DFT results

| compound | space group | system | theory | remark | result |
|---|---|---|---|---|---|
| CsKS (cesium potassium sulfide) | P4/nmm, No. 129 | (100) surface, 10.1 Å film | r²SCAN+D3(BJ) | - | conduction band minimum below the vacuum level 0.77 eV |
| ZrHfGe$_2$As$_2$ | P4mm, No. 99 | Si$_{As}$ defect (5-fold site), 1 in 8 | PBEsol | - | substitutional energy 1.25 eV |
| LaRh$_6$Sn$_4$ intermetallic | P-6m2, No. 187 | - | HSE06 | - | D(E) averaged from about 0.4 eV below to about 0.4 eV above E$_F$ 0.317 states/eV per atom |
| IrPd$_3$Ni$_4$Si$_8$ (iridium palladium nickel silicide) | Cm, No. 8 | - | r²SCAN+rVV10 | - | D(E) averaged from about 0.4 eV below to about 0.4 eV above E$_F$ 0.277 states/eV per atom |
| MgScPtAu intermetallic | F-43m, No. 216 | - | PBEsol | - | D(E) averaged from about 0.2 eV below to about 0.2 eV above E$_F$ 0.486 states/eV per atom; mean magnitude of the group velocity on the Fermi surface 7.975 10⁵ m/s; Hill-averaged shear modulus G$_H$ 39.79 GPa; isotropic Young's modulus in the Voigt–Reuss–Hill (VRH) scheme 107.8 GPa; elastic constant C$_{11}$ 153.1 GPa; elastic constant C$_{12}$ 109.5 GPa |
| (100)-oriented Ni$_2$LaGeN surface | Cmcm, No. 63 | 5.5 Å film | PBEsol | - | E$_{vac}$ − E$_F$ 3.95 eV |
| (010)-oriented KGeF$_3$ surface | P2$_1$/m, No. 11 | 11.2 Å film | HSE06 | - | mean nearest-neighbor separation 2.008 Å; slab thickness d between the centres of the outermost atoms 10.53 Å; minimum interatomic distance 1.829 Å |
| Ga3PAs2 | P3m1 | neutral P-on-Ga antisite (site 2 of 6), 36-atom cell, from the pure elements | HSE06 | doubtful: it includes the strain energy of another functional's geometry | formation enthalpy 3.17 eV |